Calculated properties

CaZnSiTe4 (I-4, No. 82) | DD-RSH-CAM | computed band gap: 2.50 eV
CsRb3Te2 (P-4m2, No. 115) | DFT-HSE06 (remark: without LO-TO splitting) | highest zone-center phonon frequency: 84 cm-1